{"compound": "Hf2SrBaO6", "space_group": "No. 123", "system": "+2.4% axial strain in the [110] direction", "method": "PET-OMat-S (machine-learned potential)", "volume per atom [Å^3/atom]": 14.7}